Computed values

CaCNi3 (space group Pm-3m)
functional: r2SCAN+rVV10
density of states within about 0.2 eV of the Fermi energy: 0.470 states/eV per atom
spin polarization near the Fermi level: -14.10 %
maximum local spin moment: 0.576 μB

ScGaN2 (space group Imma)
functional: vdW-DF-cx
remark: doubtful: it includes the strain energy of another functional's geometry
energy per atom referenced to the P4/mmm atomic arrangement: -28.79 meV/atom

Mn4GaAlC2 (space group P-6m2)
functional: MACE-MPA-0 (machine-learned potential)
formation energy per atom: -0.22 eV/atom

P2O3 (space group Fd-3m)
functional: DFT (LDA)
calculated lowest direct bandgap: 3.988 eV

TaMo4CN4 (space group P-6m2)
functional: PET-OMAD-S (machine-learned potential)
bulk modulus: 330 GPa

ScAuH2F2 (space group R3m), at 3 GPa
functional: PBE+D3(BJ)
atomic volume: 12.5 Å³ per atom

LuYSn6 (space group P4/mmm)
functional: DFT-PBE
mass per unit volume: 7.773 g cm⁻³
average nearest-neighbor distance: 3.313 Å
unit-cell edge length a: 4.695 Å
lattice parameter c: 9.458 Å
average nearest-neighbor distance at the 12-coordinate Y site: 3.343 Å

WMo (space group Cmme)
functional: SevenNet-0 (machine-learned potential)
minimum optical phonon frequency ω_min at the Γ point (imaginary modes negative): 59.58 cm-1

Ba3ZrNb2O9 (space group P4/mmm)
functional: DFT-PBEsol
density of states within about 0.4 eV of the Fermi energy: 0.179 states/eV per atom

Zn2SeTe (space group R3m)
functional: PET-MAD-S 1.6 (machine-learned potential)
atomic volume: 25.6 Å³ per atom

Zr2CrB2 (space group P4/mbm)
functional: DFT-PBE
remark: not the ground state
unit-cell edge length a: 6.208 Å
lattice parameter c: 3.409 Å
mass per unit volume: 6.473 g cm⁻³
average nearest-neighbor distance: 2.243 Å
shortest center-to-vertex distance in the Zr coordination polyhedron: 2.522 Å
distance from Zr to its farthest first-shell neighbor: 2.837 Å

Mo2N (space group I41/amd), +3.6% biaxial strain parallel to (001), zero out-of-plane strain
functional: PET-OMAD-S (machine-learned potential)
E_strain: 58.12 meV/atom
mean biaxial stress (tension positive): 20.12 GPa